BaY2O4 (Pnma)
functional: DFT-HSE06
electronic dielectric constant: 3.81
frequency of the lowest Γ-point optical mode: 54 cm-1
highest optical phonon frequency for q → 0 including the nonanalytic term: 589 cm-1

cubic AlIn3Sb4 (P-43m)
functional: HSEsol
electronic dielectric constant: 12.39
frequency of the lowest Γ-point optical mode: 43 cm-1
highest optical phonon frequency for q → 0 including the nonanalytic term: 307 cm-1

Ca2Ge7O16 (P-4b2)
functional: r²SCANh
electronic dielectric constant: 3.17
frequency of the lowest Γ-point optical mode: 44 cm-1
highest optical phonon frequency for q → 0 including the nonanalytic term: 904 cm-1

RbCuO2 (Cmcm)
functional: r²SCANh
electronic dielectric constant: 3.44
frequency of the lowest Γ-point optical mode: 71 cm-1
highest optical phonon frequency for q → 0 including the nonanalytic term: 739 cm-1

tetragonal Mg4MnS5 (I-4)
functional: HSE06, on the structure from r²SCAN+rVV10
electronic dielectric constant: 3.94

monoclinic Bi3LaTe6 (P2_1/m)
functional: DFT-r2SCAN
electronic dielectric constant: 15.29

ZnAl2GeN4 (I-42m)
functional: DFT-r2SCAN
electronic dielectric constant: 4.87
frequency of the lowest Γ-point optical mode: 193 cm-1
highest optical phonon frequency for q → 0 including the nonanalytic term: 853 cm-1

rhombohedral CaMgO2 (R-3m)
functional: DFT-r2SCAN
electronic dielectric constant: 3.38
wavenumber of the softest optical phonon: 211 cm-1
highest optical phonon frequency for q → 0 including the nonanalytic term: 638 cm-1

orthorhombic K2O3Pb (Cmc2_1)
functional: r²SCANh
electronic dielectric constant: 3.26
frequency of the lowest Γ-point optical mode: 77 cm-1
highest optical phonon frequency for q → 0 including the nonanalytic term: 634 cm-1

YBiO4 (P21/c)
functional: r²SCANh
electronic dielectric constant: 4.85
frequency of the lowest Γ-point optical mode: 71 cm-1
highest optical phonon frequency for q → 0 including the nonanalytic term: 706 cm-1

orthorhombic BrKO4 (Pnma)
functional: DFT-HSE06
electronic dielectric constant: 2.21
frequency of the lowest Γ-point optical mode: 21 cm-1
highest optical phonon frequency for q → 0 including the nonanalytic term: 974 cm-1

rhombohedral O6SbScZn2 (R3)
functional: r²SCANh
electronic dielectric constant: 4.00
frequency of the lowest Γ-point optical mode: 105 cm-1
highest optical phonon frequency for q → 0 including the nonanalytic term: 750 cm-1